| Crystal | Symmetry | Case | Functional | Remark | Maximum zone-center phonon frequency (no LO-TO splitting) [cm-1] |
|---|---|---|---|---|---|
| TaNi5 | Cmmm | -0.75% biaxial strain in the (001) plane | r2SCAN | without LO-TO splitting | 280 |